compound, space group, functional, elastic Debye temperature [K]
PbVAsO6, No. 149, DFT (PBEsol), 385.3
ordered Rb0.5Na0.5Mg0.5Cd0.5Bi, No. 25, PET-MAD-S 1.6 (machine-learned potential), 148.5
CsICl6, R-3m, DFT-LDA, 167.7
ordered ZrSe1.75S0.25, No. 160, PET-OMAD-S (machine-learned potential), 241.2
Np4S3O, No. 221, SevenNet-l3i5 (machine-learned potential), 232.4
Ta4Mo3Ir, No. 47, r2SCAN meta-GGA, 342.2
ordered Si0.5Ge0.25Sn0.25, No. 40, DFT (PBEsol), 318.9
In5GaP4As2, Cm, MACE-MPA-0 (machine-learned potential), 266.4
ordered Pb2CdSe2.5Te0.5, No. 164, optB88-vdW, 190.3
NaLiTiTeO6, No. 146, MACE-MPA-0 (machine-learned potential), 398.3
Sc4SbTeS2, No. 10, PET-MAD-S 1.6 (machine-learned potential), 374.1
La4SbSe2S, No. 74, DFT (PBEsol), 263.6